DFT results

a-InGaZnO4 at a low density of 5.53 g/cm³, O atom (bonded to 2 Ga and 1 Zn at 1.82 to 1.97 Å), defect-free, melt-quenched sample 1 by LAK on r2SCAN geometries (remark: such values missed their lab check; a learned potential made the glass) -> C_Q(¹⁷O) 5.07 MHz